Calculated properties

monoclinic AlCrO₈V₂ (No. 12)
functional: HSE06, on the structure from r²SCAN+U
electronic contribution to the dielectric constant: 4.20

orthorhombic BeF₅Lu (No. 62)
functional: PBE0
electronic contribution to the dielectric constant: 2.06
min. optical phonon freq. (Γ point): 45 cm⁻¹
frequency of the highest optical mode at the Γ point (LO–TO splitting included): 948 cm⁻¹

rhombohedral O₃SiZn (No. 161)
functional: r2SCAN meta-GGA
electronic contribution to the dielectric constant: 3.72
min. optical phonon freq. (Γ point): 105 cm⁻¹
frequency of the highest optical mode at the Γ point (LO–TO splitting included): 883 cm⁻¹
mean wavenumber of the polar vibrational modes: 137 cm⁻¹

RbHf6(CN2)2F21 (Fmm2)
functional: r²SCANh
electronic contribution to the dielectric constant: 2.16
min. optical phonon freq. (Γ point): 8 cm⁻¹
frequency of the highest optical mode at the Γ point (LO–TO splitting included): 2351 cm⁻¹

orthorhombic FeO₁₆SbTi₆ (No. 47)
functional: PBEsol+U, on the structure from r²SCAN+U
electronic contribution to the dielectric constant: 7.33

monoclinic C₃CaN₁₀Si₄ (No. 3)
functional: PBE0
electronic contribution to the dielectric constant: 3.19
min. optical phonon freq. (Γ point): -15 cm⁻¹
frequency of the highest optical mode at the Γ point (LO–TO splitting included): 2502 cm⁻¹

hexagonal ordered W₀.₅Mo₀.₅S₂ (No. 187)
functional: r2SCAN meta-GGA
electronic contribution to the dielectric constant: 11.19

tetragonal NbNiO₆Sb (No. 113)
functional: HSE06, on the structure from r²SCAN+U
electronic contribution to the dielectric constant: 4.75

rhombohedral B₂O₈SrTh₂ (No. 166)
functional: r2SCAN meta-GGA
electronic contribution to the dielectric constant: 4.45

trigonal La₁₄O₄₅Ti₁₂ (No. 147)
functional: r²SCANh
electronic contribution to the dielectric constant: 5.23
min. optical phonon freq. (Γ point): -79 cm⁻¹
frequency of the highest optical mode at the Γ point (LO–TO splitting included): 827 cm⁻¹

NdPaO4 (R-3m)
functional: r²SCANh
electronic contribution to the dielectric constant: 4.66
min. optical phonon freq. (Γ point): 109 cm⁻¹
frequency of the highest optical mode at the Γ point (LO–TO splitting included): 655 cm⁻¹

orthorhombic BeF₄Na₂ (No. 40)
functional: r2SCAN meta-GGA
electronic contribution to the dielectric constant: 1.80
frequency of the lowest-lying optical mode: 60 cm⁻¹
frequency of the highest optical mode at the Γ point (LO–TO splitting included): 927 cm⁻¹
dielectric factor 1/ε∞ − 1/ε0 in the Fröhlich coupling: 0.388